DFT results

crystal & space group & case & measured & theory & remark & result \\
\hline
Cu3Au-type VPt$_{3}$ & - & - & VPt3 (phase not stated): ordered moment = 1 μB (for V, 1.7 K, atomically ordered) & GGA-PBEsol & - & density of states N(E) averaged over approximately E$_{F}$ ± 0.2 eV 1.070 states/eV per atom; degree of spin polarisation around E$_{F}$ 73.10 %; highest spin moment of any atom 1.377 μ_B \\
anti-ThCr2Si2-type Ce$_{2}$BiO$_{2}$ (1 0 1) & I4/mmm & 3.9 Å slab & - & GGA-PBE & - & density of states N(E) averaged over approximately E$_{F}$ ± 0.2 eV 1.891 states/eV per atom; degree of spin polarisation around E$_{F}$ 89.63 %; highest spin moment of any atom 0.636 μ_B \\
ditantalum pentoxide & Cmmm & point defect N$_\text{O}$ (site 3 of 3), 1/20 substitution & - & GGA-PBE & - & M$_{tot}$ per cell 1 μ_B; highest spin moment of any atom 0.521 μ_B \\
Ge$_{4}$SiC$_{3}$ (11$\bar{2}$0) & P3m1 & 8.4 Å slab & - & PW91 & - & density of states N(E) averaged over approximately E$_{F}$ ± 0.2 eV 0.281 states/eV per atom \\
Al$_{3}$InSb$_{3}$As & R3m & - & - & MACE-MPA-0 (machine-learned potential) & - & bulk modulus B 51 GPa \\
CsTlSnF$_{6}$ & P3m1 & - & - & GGA-PBE & - & unit cell dimension a 6.340 Å; c-axis length 5.595 Å \\
hafnium(III) nitride & P6$_{3}$/mmc & - & HfN (Fm-3m): band gap = 0 eV (a metal, no gap) & MS2 & - & calculated E$_{gap}$ 0.0 eV \\
WTiMo2S8 & P-6m2 & neutral interstitial H (H(i)), 36-atom simulation cell, with respect to the elemental phases & - & rev-vdW-DF2 & - & defect formation energy 1.4 eV \\
ScSbSeTe$_{2}$ & R3m & ultrathin sheet, 1 layer thick & - & PBE+D3(BJ) & - & energy of cleavage 0.6 J/m^2 \\
HfNi2Si2 & I4/mmm & (100) surface, 7.5 Å film & - & GGA-PBE & - & density of states N(E) averaged over approximately E$_{F}$ ± 0.2 eV 0.842 states/eV per atom \\
w-indium mononitride (11$\bar{2}$0) & - & 3.6 Å slab & - & GGA-PBE & - & valence band maximum below the vacuum level 5.5 eV \\
TaWMoP$_{3}$ & Amm2 & neutral point defect W$_\text{Ta}$, 30-site supercell, all Δμ = 0 relative to the elemental phases & - & vdW-DF-cx & doubtful: it includes the strain energy of another functional's geometry & defect formation energy 1.0 eV \\
WSTe & R3m & sheet, 4 layers & - & PBE+D3(BJ) & - & energy of cleavage 0.9 J/m^2 \\
Y3ScCu4 & Im-3m & - & - & r²SCAN & - & density of states N(E) averaged over approximately E$_{F}$ ± 0.4 eV 0.639 states/eV per atom; shear modulus (VRH average) 37.20 GPa; aggregate Young's modulus Y (VRH) 96.39 GPa; maximum zone-centre vibrational frequency of the computational cell 176.4 cm⁻¹; ν$_{H}$ 0.295; polycrystalline longitudinal sound velocity 4.651 km s⁻¹ \\
WSiC$_{2}$ & P6$_{3}$mc & - & - & PET-OMat-S (machine-learned potential) & without LO-TO splitting & maximum zone-center phonon frequency (no LO-TO splitting) 802 cm⁻¹ \\
Mg$_{3}$ZnSn$_{2}$O$_{8}$ & R$\bar{3}$m & - & - & rigid-ion Morse (force field) & - & transverse wave speed c$_{T}$ in a polycrystalline solid 3.078 km s⁻¹; Debye temperature from elastic wave velocities 456.5 K \\